{"formula": "Sn3Ir2Zr3", "sg": "P-62m, hexagonal", "xc": "r²SCAN", "distance between the nearest zirconium and iridium atoms [angstrom]": 2.85, "distance between the nearest iridium and tin atoms [angstrom]": 2.88}
{"formula": "Bi2CoY6", "sg": "Imm2, orthorhombic", "xc": "r²SCAN+rVV10", "distance between the nearest yttrium and cobalt atoms [angstrom]": 2.76, "distance between the nearest yttrium and bismuth atoms [angstrom]": 3.25}
{"formula": "Ir3CoSr4O12", "sg": "P-1, triclinic", "xc": "r²SCAN+U", "distance between the nearest iridium and oxygen atoms [angstrom]": 1.92, "distance between the nearest cobalt and oxygen atoms [angstrom]": 2.03, "distance between the nearest strontium and oxygen atoms [angstrom]": 2.45}
{"formula": "Ge(N2H6)F6·H2O", "sg": "Pnma", "xc": "r²SCAN+rVV10", "distance between the nearest hydrogen and oxygen atoms [angstrom]": 0.98, "distance between the nearest nitrogen and hydrogen atoms [angstrom]": 1.03, "distance between the nearest hydrogen and fluorine atoms [angstrom]": 1.67, "distance between the nearest germanium and fluorine atoms [angstrom]": 1.77}
{"formula": "PrPt5", "sg": "P6/mmm", "xc": "r²SCAN", "dNN(Pt–Pt) [angstrom]": 2.70, "distance between the nearest praseodymium and platinum atoms [angstrom]": 3.11}
{"formula": "AlY4Ge3", "sg": "Pmm2, orthorhombic", "xc": "r²SCAN", "distance between the nearest aluminum and germanium atoms [angstrom]": 2.60, "dNN(Ge–Ge) [angstrom]": 2.68, "distance between the nearest yttrium and germanium atoms [angstrom]": 2.96}
{"formula": "Rb4KCuSb2", "sg": "R-3m", "xc": "r²SCAN+rVV10", "distance between the nearest copper and antimony atoms [angstrom]": 2.48, "distance between the nearest rubidium and copper atoms [angstrom]": 3.61, "distance between the nearest rubidium and antimony atoms [angstrom]": 3.63, "distance between the nearest rubidium and potassium atoms [angstrom]": 3.80}
{"formula": "Co3W", "sg": "Pmmn, orthorhombic", "xc": "r²SCAN", "dNN(Co–Co) [angstrom]": 2.47, "distance between the nearest tungsten and cobalt atoms [angstrom]": 2.54}
{"formula": "AgLa2C2", "sg": "C2/c, monoclinic", "xc": "r²SCAN", "dNN(C–C) [angstrom]": 1.33, "distance between the nearest lanthanum and carbon atoms [angstrom]": 2.49, "distance between the nearest lanthanum and silver atoms [angstrom]": 3.21}
{"formula": "Al2Au3Ca2", "sg": "Cmcm, orthorhombic", "xc": "r²SCAN", "distance between the nearest gold and aluminum atoms [angstrom]": 2.59, "distance between the nearest calcium and gold atoms [angstrom]": 3.00}
{"formula": "Zn3PdRh2Zr3", "sg": "P-62m, hexagonal", "xc": "r²SCAN", "distance between the nearest palladium and zinc atoms [angstrom]": 2.56, "distance between the nearest rhodium and zinc atoms [angstrom]": 2.66, "distance between the nearest zirconium and rhodium atoms [angstrom]": 2.77}
{"formula": "PtCuSe4", "sg": "C2/m, monoclinic", "xc": "r²SCAN+rVV10", "distance between the nearest copper and selenium atoms [angstrom]": 2.40, "distance between the nearest platinum and selenium atoms [angstrom]": 2.50}
{"formula": "potassium tetraperoxotantalate (K3Ta(O2)4)", "sg": "I-42m, tetragonal", "xc": "r²SCAN", "dNN(O–O) [angstrom]": 1.49, "distance between the nearest tantalum and oxygen atoms [angstrom]": 2.00, "distance between the nearest potassium and oxygen atoms [angstrom]": 2.67}
{"formula": "GaCa3Sb3", "sg": "Pnma, orthorhombic", "xc": "r²SCAN+rVV10", "distance between the nearest gallium and antimony atoms [angstrom]": 2.71, "distance between the nearest calcium and antimony atoms [angstrom]": 3.11}
{"formula": "K11In6Bi9", "sg": "P-1", "xc": "r²SCAN+rVV10", "dNN(In–In) [angstrom]": 2.88, "distance between the nearest indium and bismuth atoms [angstrom]": 2.91, "distance between the nearest potassium and bismuth atoms [angstrom]": 3.46, "distance between the nearest potassium and indium atoms [angstrom]": 3.55, "dNN(K–K) [angstrom]": 3.57}
{"formula": "Al3V2", "sg": "C2/m, monoclinic", "xc": "r²SCAN", "dNN(V–V) [angstrom]": 2.52, "distance between the nearest vanadium and aluminum atoms [angstrom]": 2.57}
{"formula": "Re3Ba5O15F", "sg": "P63cm, hexagonal", "xc": "r²SCAN", "distance between the nearest rhenium and oxygen atoms [angstrom]": 1.74, "distance between the nearest barium and oxygen atoms [angstrom]": 2.71, "distance between the nearest barium and fluorine atoms [angstrom]": 2.77}
{"formula": "AgBi2RuO6", "sg": "R3", "xc": "r²SCAN", "distance between the nearest ruthenium and oxygen atoms [angstrom]": 1.95, "distance between the nearest silver and oxygen atoms [angstrom]": 2.24, "distance between the nearest bismuth and oxygen atoms [angstrom]": 2.31}
{"formula": "GeSbSe", "sg": "Pnna, orthorhombic", "xc": "r²SCAN+rVV10", "distance between the nearest germanium and selenium atoms [angstrom]": 2.37, "distance between the nearest germanium and antimony atoms [angstrom]": 2.65}
{"formula": "AcCmZr2O7", "sg": "Imma, orthorhombic", "xc": "r²SCAN", "distance between the nearest zirconium and oxygen atoms [angstrom]": 2.10, "Cm–O nearest-neighbor distance [angstrom]": 2.28, "distance between the nearest actinium and oxygen atoms [angstrom]": 2.42}
{"formula": "Zn4RhZr", "sg": "F-43m, cubic", "xc": "r²SCAN", "dNN(Zn–Zn) [angstrom]": 2.49, "distance between the nearest rhodium and zinc atoms [angstrom]": 2.93, "distance between the nearest zirconium and zinc atoms [angstrom]": 2.93}
{"formula": "garnet-type Fe2Mn3Ge3O12", "xc": "r²SCAN+U", "distance between the nearest germanium and oxygen atoms [angstrom]": 1.76, "distance between the nearest iron and oxygen atoms [angstrom]": 2.01, "distance between the nearest manganese and oxygen atoms [angstrom]": 2.31}
{"formula": "BiY6As3P2", "sg": "C2/m, monoclinic", "xc": "r²SCAN+rVV10", "distance between the nearest yttrium and arsenic atoms [angstrom]": 2.83, "distance between the nearest yttrium and phosphorus atoms [angstrom]": 2.84, "distance between the nearest yttrium and bismuth atoms [angstrom]": 3.02}
{"formula": "Co2CsAsBr8", "sg": "R-3, rhombohedral", "xc": "r²SCAN+U+rVV10", "distance between the nearest cobalt and bromine atoms [angstrom]": 2.34, "distance between the nearest arsenic and bromine atoms [angstrom]": 2.66, "distance between the nearest cesium and bromine atoms [angstrom]": 3.84}